Within r2SCAN with HSE06 band edges, Ta vacancy in Ag2Ta4O11 in R-3c (site 6b at 0 0 0) (remark: further charges may be stable) is found to have an emission FWHM at room temperature for electron capture in charge state -4 of 0.58 eV.

Ga on Ge's site in orthorhombic GeS in Pnma was studied in r2SCAN+rVV10 with HSE06 band edges, where its emission FWHM at room temperature for electron capture in charge state 0 equals 0.30 eV.

Within r2SCAN with HSE06 band edges, an Oᵢ center in ThOSe (thorium oxyselenide) in P4/nmm, #129 (remark: further charges may be stable) is found to have a PL FWHM (300 K, hole capture, initial charge -2) of 0.39 eV.

A F_S center in K1 Pt2 S3 in R-3m, #166 was studied in r2SCAN with HSE06 band edges, where its emission FWHM at room temperature for electron capture in charge state +1 equals 0.38 eV.

Within r2SCAN with HSE06 band edges, a F_O center in ordered Hf₀.₂₅Ti₀.₇₅O₂ in P-1, #2 (2i site at (0.42, 0.63, 0.65)) (remark: further charges may be stable) is found to have a PL FWHM (300 K, hole capture, initial charge 0) of 0.54 eV.

A Mn_Li center in gamma-lithium metaborate was studied in r2SCAN with HSE06 band edges (remark: further charges may be stable), where its PL FWHM (300 K, hole capture, initial charge 0) equals 0.81 eV.

S on Ga's site in CaGa2S4 in Fddd (site 32h at 0.12 0.26 0.75) was studied in r2SCAN with HSE06 band edges, where its emission FWHM at room temperature for electron capture in charge state 0 equals 0.40 eV.

A Cr_Ti center in K₂TiO₃ (potassium metatitanate) in Cmcm, #63 was studied in r2SCAN with HSE06 band edges, where its emission FWHM at room temperature for electron capture in charge state +1 equals 0.75 eV.

Within DFT-HSE06, a N_O center in breyite (calcium metasilicate) in P-1, #2 (2i site at (0.45, 0.69, 0.86)) is found to have an emission FWHM at room temperature for electron capture in charge state 0 of 0.84 eV.

Within r2SCAN with HSE06 band edges, a Tb_Rb center in O4 Rb2 Tb1 Y1 in P-3m1, #164 is found to have a PL FWHM (300 K, hole capture, initial charge +1) of 0.66 eV.

N on S's site in Cd4OS3 in Pmn21 (site 4b at 0.25 0.33 0.11) was studied in r2SCAN with HSE06 band edges, where its PL FWHM (300 K, hole capture, initial charge -1) equals 0.32 eV.

A N_O center in La2 O6 Rh1 Y1 in P2₁/c, #14 (4e (0.37, 0.21, 0.06)) was studied in r2SCAN with HSE06 band edges, where its emission FWHM at room temperature for electron capture in charge state 0 equals 0.56 eV.

Within DFT-HSE06, a Ni_Si center in beta-K2SO4-type barium orthosilicate is found to have a PL FWHM (300 K, hole capture, initial charge -2) of 0.71 eV.

Nb on Zr's site in CaZrV2O8 in I-4m2 was studied in r2SCAN with HSE06 band edges, where its PL FWHM (300 K, hole capture, initial charge 0) equals 0.53 eV.

Li on Ca's site in Ca2Al2O5 in Ima2 was studied in DD-RSH-CAM (remark: further charges may be stable), where its emission FWHM at room temperature for electron capture in charge state 0 equals 0.84 eV.

Within DFT-HSE06, interstitial Se in wurtzite CdSe in P63mc is found to have an emission FWHM at room temperature for electron capture in charge state +1 of 0.33 eV.

N vacancy in GaAl3N4 in Cm (site 2a at 0.44 0 0.76) was studied in r2SCAN with HSE06 band edges, where its PL FWHM (300 K, hole capture, initial charge 0) equals 0.56 eV.

Mo vacancy in RuMo2Se4 in P-1 (site 2i at 0.26 0.46 0.59) was studied in r2SCAN with HSE06 band edges (remark: further charges may be stable), where its PL FWHM (300 K, hole capture, initial charge -2) equals 0.16 eV.

A Li_Ca center in Ca4 Ni1 O6 in R-3c, #167 (crystallographic site 6a located at 0, 0, 0.25) was studied in r2SCAN with HSE06 band edges, where its emission FWHM at room temperature for electron capture in charge state 0 equals 0.49 eV.

Interstitial O in Mg2V2O7 in P-1 was studied in r2SCAN with HSE06 band edges, where its PL FWHM (300 K, hole capture, initial charge -2) equals 0.65 eV.

Within r2SCAN+rVV10 with HSE06 band edges, a Co_V center in αII-vanadium oxyphosphate is found to have a PL FWHM (300 K, hole capture, initial charge -2) of 0.59 eV.

A V_Y center in Y₂WO₆ (yttrium oxytungstate) in P2₁2₁2₁, #19 (crystallographic site 4a located at 0.02, 0.1, 0.47) was studied in r2SCAN with HSE06 band edges, where its emission FWHM at room temperature for electron capture in charge state -2 equals 0.72 eV.

A V_Sr center in double perovskite strontium magnesium tungstate in I4/m, #87 was studied in r2SCAN with HSE06 band edges (remark: further charges may be stable), where its emission FWHM at room temperature for electron capture in charge state -1 equals 0.71 eV.

Sb on Ge's site in Al4GeO8 in C2/m was studied in r2SCAN with HSE06 band edges, where its PL FWHM (300 K, hole capture, initial charge -1) equals 0.82 eV.